DFT results

At the PBE+D3 level, Hg2STe (#156) shows a volume of 30.7 Å³ per atom.